Simulation summary

Task: estimate the HSE result for RbNa2NpI6 (R3).
Answer: calculated least direct gap 3.62 eV

Task: estimate the r²SCAN+rVV10 result for CsAgBe2Cl6 (C2/c).
Answer: calculated least direct gap 4.35 eV

Q: What does r²SCAN+U+rVV10 give for Na2CuMnBr6 (P1)?
A: The calculated least direct gap is 0.76 eV.

Q: What does r²SCAN give for Li8CrS6 (P63cm)?
A: The calculated least direct gap is 1.36 eV.

Task: estimate the HSE result for Na6SnCl8 (Fm-3m).
Answer: calculated least direct gap 4.49 eV, calculated band gap with spin-orbit coupling 4.27 eV and calculated least direct gap with spin-orbit coupling 4.43 eV

Q: What does r²SCAN+rVV10 give for La2S3 (P21/m)?
A: The calculated least direct gap is 1.53 eV.
Experiment gives La2S3 (γ, Th3P4-defect structure, I-43d) an optical gap of 2.8 eV.

Task: estimate the HSE result for RaIn2Po4 (I422).
Answer: calculated least direct gap 1.42 eV, calculated band gap with spin-orbit coupling 0.23 eV and calculated least direct gap with spin-orbit coupling 0.75 eV

Task: estimate the r²SCAN+rVV10 result for celecoxib form III (C17H14F3N3O2S).
Answer: calculated least direct gap 3.38 eV

Task: estimate the HSE result for Li2Cr2TiS6 (C2/m).
Answer: calculated least direct gap 1.70 eV

Task: estimate the HSE result for C20H8NiS12 (P-1).
Answer: calculated least direct gap 0.14 eV, calculated band gap with spin-orbit coupling 0.12 eV and calculated least direct gap with spin-orbit coupling 0.14 eV

Q: What does HSE give for RbTlCdBr4 (P21/m)?
A: The calculated least direct gap is 4.64 eV, the calculated band gap with spin-orbit coupling is 4.37 eV and the calculated least direct gap with spin-orbit coupling is 4.49 eV.

Task: estimate the r²SCAN result for CrCmS3 (Pnma).
Answer: calculated least direct gap 0.79 eV

Task: estimate the HSE result for PrV2O6(IO3) (Pbcm) (remark: 4f levels left out).
Answer: calculated least direct gap 3.97 eV, calculated band gap with spin-orbit coupling 3.92 eV and calculated least direct gap with spin-orbit coupling 3.97 eV

Task: estimate the HSE result for Cm(NO3)(SO4)·3H2O (P21/m).
Answer: calculated least direct gap 5.13 eV and calculated band gap with spin-orbit coupling 4.37 eV

Task: estimate the HSE result for KNaPtF6 (P312).
Answer: calculated least direct gap 5.07 eV, calculated band gap with spin-orbit coupling 4.80 eV and calculated least direct gap with spin-orbit coupling 4.80 eV

Q: What does HSE give for Rb2Ti2O5 (C2/m)?
A: The calculated least direct gap is 5.15 eV and the calculated band gap with spin-orbit coupling is 5.15 eV.